Simulation summary

With learned potential, on a structure that it relaxed and DFT didn't, we obtain for a (110) slab of Cu21CoGe3 (Cmcm) a machine-learning force field (MLFF) adsorption energy ΔE_ads of H at a geometry relaxed only with the MLFF of -0.43 eV, an E_ads of OH (MLIP energy and geometry, no DFT relaxation) of -0.10 eV and a machine-learning force field (MLFF) ΔE_ads(H) − ΔE_ads(OH) after MLFF relaxation with no DFT refinement of -0.33 eV. Calculations on a (100) slab of AlLiGeTe4 (I-4) (slab: large) with learned potential, on a structure that it relaxed and DFT didn't yield a machine-learning force field (MLFF) adsorption energy ΔE_ads of H at a geometry relaxed only with the MLFF of 0.23 eV.